r²SCAN ΔSCF on r²SCAN+rVV10 geometries gives an N atom (in H7HfIN3Si; bonded to 2 H and Hf; accepting an H bond from N; one of 2 alike) of the adsorbed product of the step Hf-N-H* + SiH2I2 → Hf-N-SiH2I* + HI (earlier: HfCl4 binds at N-H and loses Cl as HCl, then NH3 replaces the grafted group's Cl with NH2, releasing HCl (three times)) on β-Si3N4(0001) with 6.0 NH2 and 6.0 NH per nm² (coverage 0.67 per nm²) (remark: not checked against measurements; the product may have lower forms) a N 1s BE shift from N with 3 bonded H neighbors in NH$_3$ vapor of -4.74 eV, an initial-state contribution to the N 1s core-level shift relative to N bonded to 3 H in gas-phase NH$_3$ of -2.02 eV and a final-state contribution to the N 1s core-level shift relative to N bonded to 3 H in gas-phase NH$_3$ of -2.72 eV.

DD-r²SCAN gives the $\mathrm{As_{Si}}$-$\mathrm{C_{Si}}$ associate in diamond cubic silicon (N↑ − N↓ equivalent to 1 μB at q = 0 and 0 μB at q = -1) (remark: the pair isn't bound at some charges) an ε(0/1-) − E$_v$ of 0.90 eV and an E$_c$ − ε(0/1-) of 0.25 eV.

optB88-vdW//r²SCAN+rVV10 predicts that a full inhibitor layer of pyridine (bound by pyridine + H* → C5H6N*) on amorphous TiO$_2$ with 4.1×10¹⁴ OH/cm² (1.46 nm² periodic slab, molecular surface concentration 1.4 nm⁻²) (remark: r2SCAN+rVV10 missed its lab check on layers' densities and losses; one more molecule would fit; one patch of a glass that a learned potential made) has a mean reaction energy, ΔE$_{rxn}$, per molecule of -1.39 eV and a reaction energy for reinstating the most weakly bound molecule in the layer of -1.17 eV.

r²SCAN-D4/SMD//B3LYP-D4 predicts that the aqueous cleavage of the In-Sb bond of In(OH)2(H2O)-SbH2 (a cluster model of InSb) by H3PO4 (3 further explicit waters, etchant at 1 mol/L, a path on which the metal first binds the new group) (remark: this method missed its lab check; includes the metal's uptake of water; the metal may hold too few waters) has a Gibbs free energy of association of the separated reactants into the reactant complex at 25 °C of -57.2 kJ/mol, a G$_{rel}$ of the 1st TS (forming In–O bond, 25 °C, zero at separated reactants) of -32.2 kJ/mol, a Gibbs energy change at 25 °C from the separated reactants to the first intermediate (bond uncleaved, metal bearing a new group other than water) of -74.2 kJ/mol, a ΔG(TS2, 2 H transfers) vs. separated reactants at 25 °C of 39.9 kJ/mol, a relative Gibbs energy ΔG of INT2 (bond uncleaved, incoming non-water group bound to the metal, 25 °C, separated reactants as zero) of -0.8 kJ/mol and a TS3 free energy vs. free reactants (In-Sb bond rupture, 25 °C) of 9.2 kJ/mol.

r²SCAN+rVV10 predicts that the etch step (*Ge)2(*GeCl)GeCl + HF(g) → (*Ge)2GeClF + *GeHCl (HF breaking the Ge-Ge dimer bond) on (2×1) Ge(100) with one chlorine atom chemisorbed on each atom of the surface dimers (A$_{cell}$ = 1.28 nm²) has a zero-point energy term ΔZPE in the reaction barrier from the adsorbed state of -0.07 eV, a ZPE(TS) − ZPE(separated reactants) of -0.01 eV, a zero-point contribution to the adsorption energy of the reactant of 0.06 eV and a ZPE correction to ΔE$_{rxn}$ (product relative to separated reactants) of 0.02 eV.

r²SCAN predicts that HfO$_2$ in the orthorhombic Pbcn structure with 18.8% Sn substitution on the cation sublattice (σ = 0, single SQS configuration, Hf$_{26}$Sn$_6$O$_{64}$) (remark: not checked against measurements) has a short lattice constant of the pseudocubic cell of 4.885 angstrom, a pseudocubic lattice parameter b$_{pc}$, with a$_{pc}$ ≤ b$_{pc}$ ≤ c$_{pc}$ of 5.219 angstrom and a long-axis lattice parameter of the pseudocubic cell of 5.734 angstrom.

RPBE//r²SCAN+rVV10 gives the reaction Zr(py)* + pyridine(g) → Zr(py)2* (py = pyridine) at a top Zr atom (originally bonded to 6 F) on β-ZrF4(-111) (1.80 nm² cell) (remark: not checked against measurements; a state may be metastable) a reaction energy of the ligand uptake step of 0.27 eV.

PBE0-D3(BJ)/SMD//B3LYP-D4 predicts that the oxidation of the Ge–Ge bond in the germanium cluster model GeH$_2$F–GeH$_3$ by HO$_2$⁻ in aqueous solution (multistep oxidation in 1 M etchant with 3 extra explicit solvent waters) (remark: this method missed its lab check; the change with temperature is unreliable; ωB97M-V's barriers for Ge and SiGe are far above those from measured etch rates) has a base-10 logarithm of the per-bond Eyring rate in s⁻¹ at 80 °C and an etchant concentration of 1 mol L⁻¹ of 1.9.

r²SCAN gives an O atom (bonded to 4 Zn; 2.98 Å from the defect) at an O vacancy (charge +2; the missing O was bonded to 2 Ga and 1 Zn; nearest metals Ga at 1.9 Å, Ga at 2.0 Å, Zn at 2.2 Å, Zn at 3.1 Å and Ga at 3.2 Å) in amorphous Ga-Zn-O with Ga:Zn = 1:1 (remark: such values missed their lab check; a learned potential made the glass) an electric quadrupole coupling constant C_Q of the O-17 nucleus of -2.33 MHz and an EFG asymmetry parameter η of 0.42.

PBEsol on r²SCAN+rVV10 geometries predicts that a free-standing (010) film of 6 cation layers cut from monoclinic (P21/c) HfO2 (with 2 × (O added as a peroxide) on each face per 26 Å² cell) (remark: not checked against measurements) has a surface formation energy (mean of both faces, relative to the crystal and free O2 at 0 K) of 1.39 J/m², an energy with respect to the bulk monoclinic (P21/c) phase and isolated O$_2$ at 0 K of 380.5 meV per cation, an adsorption energy per O atom as peroxide, relative to the bare film and O$_2$ (negative if favorable) of -0.074 eV and an absolute value of the vacuum-level discontinuity across the film of 0.01 eV.

r²SCAN+rVV10 predicts that one Nb atom on free-standing pristine monolayer h-BN (where it lands) has a Bader partial charge of niobium of 0.21 e, an atomic moment of niobium by Hirshfeld analysis of 4.32 μB, a net spin moment of 5 μB and a nearest-neighbor Nb–N distance of 2.34 angstrom.

rev-vdW-DF2//r²SCAN+rVV10 predicts that the reaction Pb* + F* + CH4(g) → Pb(CH3)* + HF(g) at a top Pb atom (originally bonded to 7 F) on β-PbF2(111) (1.35 nm² cell) (remark: not checked against measurements) has a reaction energy of the ligand uptake step of 3.08 eV.

rev-vdW-DF2 gives NiCp2 adsorbed on bare RuAl(110) (molecular adsorption, coverage 1.00 nm⁻²) (remark: the same calculation in r2SCAN+rVV10 missed its lab check; partly dissociated, with a bond stretched by over 18%) a ΔE$_{ads}$ (negative means binding) of -3.14 eV.

unimolecular rate theory on ωB97M(2)//PBE0-D3(BJ) predicts that gaseous Rh(C2H4)2(acac) (10 Pa in 100 Pa of N2, acac: acetylacetonate) (remark: the same calculation in ωB97M-V missed its lab check on main-group rates) has a decadic logarithm of the maximum total rate coefficient for single-step unimolecular decomposition in s⁻¹ at 100 °C of -7.0, a decadic logarithm of the maximum total rate coefficient for single-step unimolecular decomposition in s⁻¹ at 200 °C of -1.4, a decadic logarithm of the maximum total rate coefficient for single-step unimolecular decomposition in s⁻¹ at 300 °C of 2.2, a decadic logarithm of the maximum total rate coefficient for single-step unimolecular decomposition in s⁻¹ at 400 °C of 4.6 and a lower bound on decomposition temperature T$_{dec}$, defined by a total one-step unimolecular rate of 0.01 s⁻¹ of 185 °C.

r²SCAN+rVV10 predicts that one Ir atom on free-standing monolayer 1H-WSe2 with a vacancy of one W and all its six Se neighbours (where it lands) (remark: this method missed its lab check) has a d$_⊥$ from the sheet mid-plane of 0.00 angstrom.

HSE gives a silicon vacancy (V_Si) in the vicinity of the Si(110)-SiO$_2$ interface (8.6 Å into the Si from interface 1, at a site bonded to 4 Si) (remark: one site in one model) a net spin magnetic moment in charge state 0 of 0.00 μB and a shortest Si-Si distance across the vacancy in charge state 0 of 2.90 angstrom.

ωB97M-V without VV10//ωB97X-D3(BJ) predicts that gaseous InCl(OH2) (name: aquachloroindium) (remark: not checked against measurements) has an isotropic static electronic polarizability of 10.2 Å³.

r²SCAN + spin-orbit coupling gives NiGe2 (Cmce) (r2SCAN structure, axes c < b < a) a resistivity–mean free path product for transport along a, constant-λ approximation of 20.8 ×10⁻¹⁶ Ω m², a ρ₀λ product along b (constant mean free path approximation) of 10.5 ×10⁻¹⁶ Ω m², a ρλ along the c axis at constant λ of 10.4 ×10⁻¹⁶ Ω m² and a ρλ (constant λ, from direction-averaged σ) of 12.5 ×10⁻¹⁶ Ω m².

harmonic transition-state theory on optB88-vdW//rev-vdW-DF2 gives the bond scission of adsorbed Mo(C$_2$H$_5$)I$_3$ that gives Mo(C$_2$H$_4$)I$_3$* and H* on molybdenum (110) (remark: the same calculation in rev-vdW-DF2 missed its lab check on barriers) a log10(k$_f$/s⁻¹) at 200 °C of 5.9, a log10(k$_f$/s⁻¹) at 300 °C of 7.0, a log10(k$_f$/s⁻¹) at 400 °C of 7.8 and a log₁₀(k_−1/s⁻¹), reverse step, per site with θ = 1 for each reacting adsorbate, T = 300 °C of 1.2.

r²SCAN predicts that an In atom (bonded to 5 O; 3.42 Å from the defect) at an O vacancy (charge +2; the missing O was bonded to 3 In and 1 Ga; nearest metals Ga at 1.9 Å, In at 2.3 Å, In at 2.5 Å, In at 2.5 Å and In at 3.4 Å) in amorphous In-Ga-O with In:Ga = 3:1 (remark: such values missed their lab check, which had only other elements; a learned potential made the glass; includes a lasting rearrangement of the glass) has a ¹¹⁵In quadrupolar coupling constant C_Q of -192 MHz and an EFG asymmetry parameter η of 0.86.

harmonic transition-state theory on r²SCAN+rVV10//rev-vdW-DF2 predicts that splitting of Rh(CO)$_4$* into co-products Rh(CO)$_3$* and CO* on the (111) face of rhodium (remark: the same calculation in rev-vdW-DF2 missed its lab check on barriers; no saddle, as the path falls straight to the products; the slab's lower magnetic state isn't used) has a log₁₀(k_−1/s⁻¹), reverse step, per site with θ = 1 for each reacting adsorbate, T = 300 °C of 6.9.

detailed balance with unit sticking on optB88-vdW//rev-vdW-DF2 predicts that IrF$_5$ adsorbed on the Ir(211) surface (remark: the same calculation in rev-vdW-DF2 missed its lab check on binding energies) has a log10 of the desorption rate constant in s⁻¹ at 200 °C of -28.6, a log10 of the desorption rate constant in s⁻¹ at 300 °C of -20.4 and a log10 of the desorption rate constant in s⁻¹ at 400 °C of -14.6.

r²SCAN+rVV10 predicts that the reaction AlMe2(OiPr) → AlMe(OiPr)* + Me* (AlMe2(OiPr) = isopropoxodimethylaluminium) at a full inhibitor layer of acetic acid (bound by AcOH → C2H3O2* + ½ H2; 6.7 per nm²), less one molecule per cell, on bare Cu(111) slab (in-plane cell area 1.48 nm²) (remark: an unconfirmed saddle; the inhibitors move aside, over an unknown barrier) has a length of the reacting Al–C bond in the transition-state structure of 2.11 angstrom, a length of the reacting Al–Cu bond in the transition-state structure of 2.80 angstrom and a length of the reacting C–Cu bond in the transition-state structure of 2.59 angstrom.

RPBE//rev-vdW-DF2 predicts that Ti(NH$_2$)Br* → Ti(NH)Br* + H* on N/Ti-terminated TiN(100) (remark: this method puts whole depositions too far uphill) has a reaction energy relative to isolated adsorbed species, without coadsorbate interactions of 0.59 eV.